We ran DFT-r2SCAN on Bi5Rh2O12 (C2/m) and found that its bulk modulus is 138 GPa.
We ran r²SCAN+U on NiPtCrO6 (P-31c) and found that its bulk modulus is 168 GPa.
We ran DFT-r2SCAN on LaRh2Zn2 (I4/mmm) and found that its bulk modulus is 110 GPa.
We ran r²SCAN+U on monoclinic AgCuFeO<sub>4</sub> (C2/m) and found that its bulk modulus is 114 GPa.
We ran DFT-r2SCAN on cubic Mg<sub>3</sub>Rh<sub>2</sub>Si (Fd-3m) and found that its bulk modulus is 113 GPa.
When spinel MgIn<sub>2</sub>S<sub>4</sub> is calculated with DFT-r2SCAN, the bulk modulus is 72 GPa.
When monoclinic Ta<sub>3</sub>WB<sub>4</sub> (Pm) is calculated with DFT-r2SCAN, the bulk modulus is 315 GPa.
When tetragonal La<sub>4</sub>Au (I4/m) is calculated with DFT-r2SCAN, the bulk modulus is 28 GPa.
When Pd3PtIn2 (Cmmm) is calculated with DFT-r2SCAN, the bulk modulus is 156 GPa.
We ran r²SCAN+U on Cs4KLiFe2F12 (R-3m) and found that its bulk modulus is 35 GPa.
When BaCuMg2S4 (Cmcm) is calculated with DFT-r2SCAN, the bulk modulus is 64 GPa.
When RhTa3S6 (P6322) is calculated with DFT-r2SCAN, the bulk modulus is 110 GPa.
We ran DFT-r2SCAN on rhombohedral La<sub>6</sub>PtO<sub>12</sub> (R-3) and found that its bulk modulus is 125 GPa.
We ran r²SCAN+rVV10 on RbEuAsS3 (P21/c) and found that its bulk modulus is 27 GPa.
When monoclinic Ba<sub>2</sub>Mn<sub>3</sub>O<sub>8</sub> (C2/m) is calculated with r²SCAN+U, the bulk modulus is 121 GPa.
When monoclinic C<sub>8</sub>H<sub>24</sub>Br<sub>3</sub>N<sub>4</sub>O<sub>4</sub>Pd (C2) is calculated with r²SCAN+rVV10, the bulk modulus is 21 GPa.
We ran DFT-r2SCAN on orthorhombic BaCaGa<sub>4</sub> (Immm) and found that its bulk modulus is 46 GPa.
We ran r²SCAN+rVV10 on monoclinic C<sub>12</sub>H<sub>12</sub>CdCl<sub>2</sub>N<sub>2</sub> (C2/c) and found that its bulk modulus is 15 GPa.
We ran DFT-r2SCAN on MoPt2-type CrNi<sub>2</sub> (Immm) and found that its bulk modulus is 182 GPa.
We ran r²SCAN+U on Ni2Ge3O8 (C2/m) and found that its bulk modulus is 169 GPa.
We ran r²SCAN+rVV10 on Zn(H2PO4)2·2H2O (P21/c) and found that its bulk modulus is 54 GPa.
When orthorhombic RbMoO<sub>3</sub>(IO<sub>3</sub>) (Pna2<sub>1</sub>) is calculated with DFT-r2SCAN, the bulk modulus is 35 GPa.
We ran DFT-r2SCAN on orthorhombic La<sub>2</sub>Ni<sub>2</sub>ZnGa<sub>3</sub> (Cmmm) and found that its bulk modulus is 88 GPa.
When tetragonal La<sub>2</sub>Pt<sub>4</sub>Zn<sub>3</sub>Al (P-4m2) is calculated with DFT-r2SCAN, the bulk modulus is 122 GPa.